Simulation summary

LDA gives Co4FeRu3 (space group Im-3m) an electronic density of states near the Fermi level (within about 0.2 eV) of 2.134 states/eV per atom, a spin polarization near the Fermi level of -29.98 % and a largest single-site spin moment (m_max) of 2.287 Bohr magnetons.

SevenNet-0 (machine-learned potential) gives BaNi2Si2O7 (space group I4/mmm) (remark: not the ground state) a softest optical mode frequency at q = 0 (negative if unstable) of -366.6 cm-1.

LAK gives KScGeBr3Cl3 (space group P1) (remark: doubtful) a harmonic average of the effective mass of holes over crystal directions of 2.596 m₀.

r2SCAN+SOC predicts that Y4PAsBi2 (space group P2/m) (on the lattice of Sc4PAsBi2) has an electronic density of states near the Fermi level (within about 0.2 eV) of 0.188 states/eV per atom.